DFT results

Re3Cu2O9 in P6/mmm; r²SCAN; shear modulus 61 GPa; Young's modulus 164 GPa
Sc4MgTe4Se in R3m; r2SCAN+rVV10; net magnetic moment 0.00 μB per atom
Lu2Si2O7 in P21/c; r²SCAN; bulk modulus 153 GPa
BeTm2B3C2 in Pmc21; r²SCAN; volume 10.7 Å³ per atom